Calculated properties

We ran revPBE on the neutral Te vacancy (site 3 of 3) in a sheet of Ga2TeSe (36-atom supercell) (remark: doubtful) and found that its electron affinity is 3.84 eV.

We ran PET-OMAD-S (machine-learned potential) on the neutral Se vacancy (next to 3 Mo) in hexagonal NbMoSe4 (space group P-6m2, no. 187) (24-atom supercell, referenced to the pure elements) (remark: doubtful: it includes the strain energy of another functional's geometry) and found that its formation energy is 3.30 eV.

We ran rev-vdW-DF2 on rhombohedral Sc2SeTe2 (space group R-3m, no. 166) and found that its density of states within about 0.2 eV of the Fermi level is 0.076 states/eV per atom.

When the (101) surface of Zr2Fe (space group I4/mcm) (6.3 Å film) is calculated with r2SCAN, the work function is 3.81 eV.

We ran PBE on a two-dimensional crystal of monoclinic NbWTe4 (space group Cm, no. 8) (layer count 1) and found that its work function is 4.85 eV.

We ran PBE+D3(BJ) on fcc Cu(110) surface (8.8 Å slab) and found that its density of states within about 0.2 eV of the Fermi level is 0.290 states/eV per atom.

When the neutral N vacancy (next to 2 Mo and 4 Ti) in monoclinic Ti4MoN5 (space group C2/m, no. 12) (30-atom supercell, referenced to the pure elements) is calculated with PBEsol, the formation energy is 1.87 eV.

When orthorhombic Rb2Pd3Se4(010) surface (space group Fddd, no. 70) (8.5 Å slab) is calculated with PBE, the surface energy is 0.65 J/m².

We ran PBEsol on substitutional O on the N site (next to 1 Al and 3 In) in hexagonal InAl2N3 (space group P63mc, no. 186) (site fraction 1/18) (remark: doubtful) and found that its net spin moment of the cell is 0.440 μB and its largest spin moment on one atom is 0.048 μB.

When a neutral native N interstitial in β-Ge3N4 (space group P63/m, no. 176) (28-site supercell, μ_Ge at the Ge-rich limit) is calculated with PBE (remark: doubtful: it includes the strain energy of another functional's geometry), the formation energy is 4.52 eV.

When the (110) surface of BeNi (space group Pm-3m) (5.5 Å film) is calculated with vdW-DF-cx, the density of states within about 0.2 eV of the Fermi level is 0.420 states/eV per atom.

When a two-dimensional crystal of Al2Ga2Te2SeS is calculated with r2SCAN (remark: doubtful: it includes the strain energy of another functional's geometry), the energy of mixing from Ga4Te2SeS and Al4Te2SeS as such sheets is -16.73 meV/atom.

We ran LDA on hexagonal Mn3Ir(0001) surface (space group P63/mmc, no. 194) (8.0 Å slab) (remark: doubtful) and found that its density of states within about 0.2 eV of the Fermi level is 1.214 states/eV per atom.

We ran PBE on orthorhombic La2Au3Sb (space group Pmm2, no. 25) ((001) biaxial strain ε_∥ = +1%, ordered-cell indexing) and found that its density of states within about 0.4 eV of the Fermi level is 0.581 states/eV per atom.

We ran r2SCAN on rock salt MgTe(110) surface (4.2 Å slab) and found that its mean distance to the nearest neighbour is 2.719 Å, its distance between the film's outermost nuclei is 2.615 Å and its shortest distance between two atoms is 2.719 Å.

We ran PET-OMat-S (machine-learned potential) on orthorhombic PtNiSi2 (space group Pmc21, no. 26) and found that its volume is 13.7 Å³ per atom.